| crystal | symmetry | case | functional | remark | result |
|---|---|---|---|---|---|
| IrCo3TaW | R3m | - | WC | - | density of states within about 0.2 eV of the Fermi energy 1.261 states/eV per atom |
| Ta3B4 | Immm | +2.4% isotropic strain within the (001) plane | SCAN+rVV10 | - | density of states within about 0.2 eV of the Fermi energy 0.269 states/eV per atom; strain energy Es 22.49 meV per atom; mean in-plane stress σ∥ (positive = tensile) 14.21 GPa |
| AgZn5 | Cmmm | -2.25% uniaxial strain along [010] | MS0 | - | density of states within about 0.2 eV of the Fermi energy 0.295 states/eV per atom |
| Ni2PdZrSi4 | Pm | - | DFT (r2SCAN) | - | density of states within about 0.2 eV of the Fermi energy 0.384 states/eV per atom |
| PtZrSi | P63mc | - | hybrid DFT (HSE06) | - | density of states within about 0.2 eV of the Fermi energy 0.174 states/eV per atom |
| Ni2Se | Cmcm | -2% uniaxial deformation along [001] | DFT (r2SCAN) | - | density of states within about 0.2 eV of the Fermi energy 1.024 states/eV per atom |
| WMoP2As2 | Cm | +1.5% biaxial strain in the (010) plane | DFT (PBEsol) | - | density of states within about 0.2 eV of the Fermi energy 0.178 states/eV per atom; strain energy Es 7.729 meV per atom; mean in-plane stress σ∥ (positive = tensile) 5.288 GPa |
| ZnRu3Hf4 | P4/mmm | with the lattice vectors of Hf4Fe3Zn | hybrid DFT (HSE06) | - | density of states within about 0.2 eV of the Fermi energy 0.153 states/eV per atom |
| Al2Cu3La | P6/mmm | - | DFT (PBEsol) | doubtful | density of states within about 0.2 eV of the Fermi energy 0.445 states/eV per atom |
| Pd2Ir3Ni2 | R3m | - | DFT (PBEsol) | - | density of states within about 0.2 eV of the Fermi energy 1.417 states/eV per atom |
| Ti2IrRhCo2Al2 | P-4m2 | - | vdW-DF-cx | - | density of states within about 0.2 eV of the Fermi energy 0.573 states/eV per atom; spin polarisation near the Fermi level 28.96 %; largest atomic spin magnetic moment 0.793 Bohr magnetons |
| Sn4CuPt3Ba2 | P-4m2 | +4.5% uniaxial deformation along [001] | DFT (PBEsol) | - | density of states within about 0.2 eV of the Fermi energy 0.519 states/eV per atom; σ (uniaxial, tension positive) 2.827 GPa |
| TiCrSiC3 | P3m1 | - | MS-PBEl | - | density of states within about 0.2 eV of the Fermi energy 0.193 states/eV per atom; spin polarisation near the Fermi level 79.62 %; largest atomic spin magnetic moment 2.038 Bohr magnetons |
| iridium dioxide | P42/mnm | [100]–[001] shear strain: +1.12% | mBEEF | - | density of states within about 0.2 eV of the Fermi energy 0.476 states/eV per atom; strain energy Es 0.513 meV per atom; shear stress 1.412 GPa |
| Ni2CoRu | Imm2 | -0.75% uniaxial deformation along [001] | DFT (r2SCAN) | - | density of states within about 0.2 eV of the Fermi energy 0.890 states/eV per atom; mean carrier speed at the Fermi energy 3.030 10⁵ m/s; spin polarisation near the Fermi level -52.52 %; largest atomic spin magnetic moment 1.867 Bohr magnetons |
| Al3Zn3Ta2 | Pmmm | with the lattice vectors of Hf2Zn3Al3 | MS-B86bl | - | density of states within about 0.2 eV of the Fermi energy 0.361 states/eV per atom |